Calculated properties

DFT (PBEsol) gives a (100)-oriented surface of antiferrodistortive TiSrO₃ (8.2 Å thick) a CBM depth below vacuum of 3.76 eV. As measured, TiSrO3 (Pm-3m) has an electron affinity of 3.9 eV.